GGA-PBEsol gives an atomic I adsorbate on the (111)-oriented surface of cubic Cu (copper) (No. 225) (fcc-hollow adsorption of I midway between close-packed steps (type B, triangular microfacet), 3-fold coordinated by terrace Cu, I–I spacing 7.6 Å in the step direction, unreconstructed vicinal (332) with 11.7 Å terraces) a perpendicular distance d<sub>⊥</sub> above the bulk-terminated terrace of 2.14 Å and a nearest I–Cu separation of 2.61 Å.
GGA-PBEsol predicts that the W solute atom at the (111) surface of cubic Rh (elemental rhodium) (No. 225) (unreconstructed vicinal (332) surface, close-packed B-type steps (triangular microfacet), terrace width 12.3 Å, W adatom in an fcc hollow site on the terrace, one per 8.0 Å of step length) has a perpendicular distance d<sub>⊥</sub> above the bulk-terminated terrace of 1.65 Å and a nearest W–Rh separation of 2.29 Å.